Calculated properties

1. hexagonal Ba6 Bi1 Mg2 (space group P-62m, #189): r²SCAN+rVV10 K_0 14 GPa
2. tetragonal Ga1 Na1 Te2 (space group I-42d, #122): r2SCAN calculated direct gap E_g^dir 1.98 eV
3. hexagonal Al6 Be2 Ru3 Sc1 (space group P6/mmm, #191): PBEsol E_form -0.48 eV per atom
4. hexagonal Cl2 F1 Ga1 (space group P63/m, #176): r2SCAN CBM effective mass 0.74 mₑ